BaNi2In8O15 (Cmc21) by r2SCAN+U -> V/N 13.0 Å³ per atom
Zn2Al (No. 164) by DFT-r2SCAN -> imaginary part of the interband dielectric function at 3 eV 10, imaginary part of the interband dielectric function at 5 eV 1.5
La2Ga3Si (No. 187) by DFT-r2SCAN -> imaginary part of the interband dielectric function at 3 eV 14, imaginary part of the interband dielectric function at 5 eV 8.7
Mg4W2O9 (C2/c) by DFT-HSE06 -> largest magnitude of the magnetisation integrated over one W-centred atomic sphere 0.38 Bohr magnetons
Hf3Ga2Sb (No. 57) by DFT-r2SCAN -> G-modulus 72.2 GPa, elastic modulus (E) 183 GPa, Poisson ratio (ν) 0.26, crystallographic density D_x 11.5 g cm⁻³, modulus of hydrostatic compression 129 GPa, A_U 0.17
α-Sn2P2O7 (No. 14) by r2SCAN shifted to the HSE06 gap -> optical absorption edge at 1 μm⁻¹ (direct transitions only) 4.58 eV, computed onset energy in excess of the band gap E_g 0.11 eV, optical absorption edge at 10 μm⁻¹ (direct transitions only) 4.93 eV, α_direct at λ = 589 nm 0.00 per μm, ideal solar cell efficiency for a 0.5 μm thick absorber with direct absorption only 0.0 %
TiNb3O6 (No. 148) by DFT-r2SCAN -> non-SOC r2SCAN band gap 0.72 eV
Rb3Ce3YS8 (No. 166) by r2SCAN+rVV10 -> Ce magnetic moment 0.71 Bohr magnetons